{"compound": "tin platinum sulfide Sn3Pt2S10", "space_group": "C2/m, #12", "system": "ultrathin sheet, 1 layer", "method": "mBEEF", "VBM depth below vacuum [eV]": 6.9}
{"compound": "Cs2Se", "system": "(010) film, about 10 Å thick, with K for the outermost Cs", "method": "PBEsol", "VBM depth below vacuum [eV]": 3.3}
{"compound": "Rb2MgCl2Br2 (001)", "space_group": "I4/mmm, #139", "system": "8.4 Å film", "method": "HSE06", "VBM depth below vacuum [eV]": 6.9}
{"compound": "K2VCl3F (010)", "space_group": "Immm, #71", "system": "4.9 Å film", "method": "LDA+U", "remark": "not the ground state", "VBM depth below vacuum [eV]": 3.9}
{"compound": "lanthanum sulfide La2S3", "space_group": "C2/m, #12", "system": "(010) face, 6.3 Å film", "method": "PBEsol", "VBM depth below vacuum [eV]": 4.8}
{"compound": "TaMoSe3Te", "system": "sheet", "method": "HISS", "VBM depth below vacuum [eV]": 5.8}
{"compound": "rhodium gallium selenide RhGaSe3", "system": "neutral Rh monovacancy in a sheet, 20-atom cell", "method": "HISS", "remark": "doubtful", "VBM depth below vacuum [eV]": 6.1}
{"compound": "In3AlN3P (11-20)", "space_group": "P3m1, #156", "system": "7.1 Å film", "method": "PBEsol", "VBM depth below vacuum [eV]": 5.0}
{"compound": "silver manganese selenide AgMnSe2", "space_group": "R3m, #160", "system": "(11-20) face, 7.3 Å film", "method": "PBEsol", "remark": "not the ground state", "VBM depth below vacuum [eV]": 4.9}
{"compound": "MgZrN2", "space_group": "I41/amd", "system": "(101) surface, 4.0 Å film", "method": "PBEsol", "VBM depth below vacuum [eV]": 4.3}
{"compound": "MgHgZnTe3", "space_group": "Cm", "system": "(010) surface, 8.9 Å film", "method": "PBEsol", "VBM depth below vacuum [eV]": 5.3}
{"compound": "europium gold arsenide EuAuAs", "space_group": "P63/mmc, #194", "system": "(11-20) face, 8.8 Å film", "method": "HSE06", "VBM depth below vacuum [eV]": 3.7}